Computed values

Crystal; Case; Method; Remark; out-of-plane polarization change ΔP_z from the layered hexagonal phase to the film-center structure at zero field [μC/cm2]; Displacement field D in the middle of the film [μC/cm2]
a shorted capacitor of wurtzite GaN (0001) between Ti-ended TiC(111) electrodes; 8 cation planes thick, rock-salt TiC strained to fit the film, abrupt single-domain model; r2SCAN+rVV10; "not checked against measurements; a band edge is near the Fermi level in r2SCAN+rVV10, so carriers may spill into the film"; 136.0; 138.7